Simulation summary

1. HfAl₂O₅ with an amorphous structure, reaction Hf-O + NH3 → Hf-NH2 + H-O of one molecule with one Hf-O bond, at one 1.95 Å bond picked for a low transition state, with the attacked Hf bonded to 6 O, and the leaving O to 1 Al and 1 Hf at an angle of 161° to the bond, in the product: r2SCAN+rVV10 (remark: a learned potential made the glass; other bonds change too; the attacked bond doesn't fully break) distance from the attacked Hf to the leaving O 2.23 Å, distance from the attacked Hf to the molecule's N 2.27 Å, distance from the molecule's N to the transferred H 2.20 Å, distance from the leaving O to the transferred H 0.97 Å